First-principles data

tetragonal yttrium niobate (101) (4.7 Å thick film) was studied in HSE12s, where its CBM depth below vacuum equals 1.4 eV. The neutral point defect Si(Sn) (next to 3 C and 1 Si) in trigonal Sn2Si9C (P3m1, trigonal) (36-atom simulation cell, with respect to the elemental phases) was studied in GGA-PBEsol, where its energy of formation equals 0.0 eV.